{"compound": "I-42d CdSiAs2(110) on F-43m BeTe(110)", "method": "r2SCAN+rVV10", "remark": "not checked against measurements", "valence band lineup (CdSiAs2 measured from BeTe) [eV]": 0.00, "conduction band lineup (CdSiAs2 measured from BeTe) [eV]": -0.92}
{"compound": "film of orthorhombic perovskite GdGaO3(001) on palmierite-type Ba3V2O8(01-12)", "method": "r2SCAN+rVV10 with HSE06 band edges", "remark": "4f levels left out", "valence band lineup (GdGaO3 measured from Ba3V2O8) [eV]": 0.71, "conduction band lineup (GdGaO3 measured from Ba3V2O8) [eV]": 1.19}
{"compound": "film of cubic TiPtSn(110) on trigonal Te(10-10)", "method": "r2SCAN+rVV10 with HSE06 band edges", "valence band lineup (TiPtSn measured from Te) [eV]": -0.31, "conduction band lineup (TiPtSn measured from Te) [eV]": 0.49}
{"compound": "Pnma Ca2Ge(001) on P4/nmm LaSF(001)", "method": "r2SCAN+rVV10 with HSE06 band edges", "valence band lineup (Ca2Ge measured from LaSF) [eV]": 2.71, "conduction band lineup (Ca2Ge measured from LaSF) [eV]": 1.05}
{"compound": "film of cubic SiGe(110) on monoclinic ScAl3N4(010) [wurtzite (11-20)]", "method": "r2SCAN+rVV10 with HSE06 band edges", "valence band lineup (SiGe measured from ScAl3N4) [eV]": 2.78, "conduction band lineup (SiGe measured from ScAl3N4) [eV]": -1.25}
{"compound": "film of cubic SrO(100) on cubic HfO2(111)", "method": "r2SCAN+rVV10 with HSE06 band edges", "valence band lineup (SrO measured from HfO2) [eV]": 2.72, "conduction band lineup (SrO measured from HfO2) [eV]": 2.06}
{"compound": "film of cubic AlP(110) on tetragonal ZnSnP2(110)", "method": "r2SCAN+rVV10 with HSE06 band edges", "remark": "not checked against measurements", "valence band lineup (AlP measured from ZnSnP2) [eV]": -0.87, "conduction band lineup (AlP measured from ZnSnP2) [eV]": -0.32}
{"compound": "film of cubic ZnS(110) on cubic CuCl(110)", "method": "r2SCAN+rVV10", "remark": "not checked against measurements", "valence band lineup (ZnS measured from CuCl) [eV]": -1.52, "conduction band lineup (ZnS measured from CuCl) [eV]": 0.30}